gas-phase dissociative ionization e⁻ + MgCl(OiPr) → MgCl + OiPr⁺ (rearranged) + 2 e⁻ / B2GP-PLYP-D3(BJ)//ωB97X-D3(BJ) (remark: not checked against measurements) / 0 K thermochemical threshold energy: 9.70 eV
reaction RhF₂(OH)(g) + e⁻ → RhF₂⁻(g) + OH(g) / ωB97M-V//ωB97X-D3(BJ) (remark: not checked against measurements) / 0 K thermochemical threshold energy: -0.69 eV
formation of the MoH₂⁺/H⁻ ion pair (cation rearranged) in electron collisions with free MoH₃ molecules / ωB97M-V//ωB97X-D3(BJ) (remark: not checked against measurements) / 0 K thermochemical threshold energy: 8.69 eV
dissociation of an isolated RuF₂(NH₂) molecule into RuF(NH₂) and F⁻ upon capture of a free electron / CCSD(T)//ωB97X-D3(BJ) (remark: not checked against measurements; a ground state's spin is unsure) / 0 K thermochemical threshold energy: 0.55 eV
gas-phase ion-pair formation e⁻ + B(OMe) → B⁺ + OCH3⁻ + e⁻ / r2SCAN-D4//ωB97X-D3(BJ) (remark: not checked against measurements) / 0 K thermochemical threshold energy: 13.42 eV
the gas-phase dissociative ionization e⁻ + CoHF → CoF + H⁺ + 2 e⁻ / PBE0-D3(BJ)//ωB97X-D3(BJ) (remark: not checked against measurements; a ground state's spin is unsure) / 0 K thermochemical threshold energy: 16.53 eV
dissociative attachment of a free electron to an isolated HI molecule to form I⁻ and H / r2SCAN-D4//ωB97X-D3(BJ) (remark: not checked against measurements) / 0 K thermochemical threshold energy: -0.03 eV
e + CF₃CHF → CHF + CF₃+ + 2e (dissociative ionization, gas phase), parent molecule: 1,2,2,2-tetrafluoroethyl radical / ωB97M-V//ωB97X-D3(BJ) (remark: not checked against measurements) / 0 K thermochemical threshold energy: 12.79 eV
gas-phase dissociative electron attachment e⁻ + SiH2(NMe2) → SiH2 + NMe2⁻ / r2SCAN-D4//ωB97X-D3(BJ) (remark: not checked against measurements) / 0 K thermochemical threshold energy: 2.70 eV
process OsO₂Cl₂(g) + e⁻ → OsOCl₂(g) + O⁺(g) + 2e⁻ / B2GP-PLYP-D3(BJ)//ωB97X-D3(BJ) (remark: not checked against measurements) / 0 K thermochemical threshold energy: 18.59 eV
process ClNO₂(g) + e⁻ → NO₂(g) + Cl⁺(g) + 2e⁻ / CCSD(T)//ωB97X-D3(BJ) (remark: not checked against measurements) / 0 K thermochemical threshold energy: 14.30 eV
gas-phase ion-pair dissociation e⁻ + CFBr₂I → CFBrI⁺ + Br⁻ + e⁻ / B2GP-PLYP-D3(BJ)//ωB97X-D3(BJ) (remark: not checked against measurements) / 0 K thermochemical threshold energy: 6.98 eV